DFT results

1. HZO (space group Pc), Y_Zr, net spin 1 μB at charge 0 and 0 μB at charge -1: DD-r2SCAN (remark: the same atoms are lower as another defect; the host also self-traps holes; such values missed their lab check) vertical photoionization energy (hole release from charge 0) 2.32 eV